Simulation summary

Ga3B2As5 in Imm2 by BEEF-vdW => energy of formation -0.07 eV per atom
Cu₂TlAlSe₄ in I-4 by r²SCAN+SOC => energy of formation -0.51 eV per atom
In3Ga2AlP6 in P3m1 by r2SCAN meta-GGA => energy of formation -0.44 eV per atom
MgTi3N in Pm-3m by vdW-DF => energy of formation -0.79 eV per atom
Na3SeO4H in P-43m by DFT-LDA => energy of formation -1.16 eV per atom
Ba₃SrTaNbSe₉ in P3m1 by MACE-MPA-0 (machine-learned potential) => energy of formation -1.32 eV per atom
double perovskite LiBa₂ReO₆ by DFT-LDA (remark: doubtful: it includes the strain energy of another functional's geometry) => energy of formation -2.72 eV per atom
Mg3AgGa2Al3 in P-62m by GGA-PBEsol => energy of formation -0.14 eV per atom
PtAg3 in Pm-3m by OFR2 => energy of formation -0.01 eV per atom
ordered Ga₀.₅Al₀.₅P₀.₇₅As₀.₂₅ in P3m1 by r2SCAN meta-GGA => energy of formation -0.60 eV per atom
SnPbTe2 in R-3m by r2SCAN meta-GGA => energy of formation -0.38 eV per atom
InAsS₄ in I-4 by optB88-vdW (remark: doubtful: it includes the strain energy of another functional's geometry) => energy of formation -0.31 eV per atom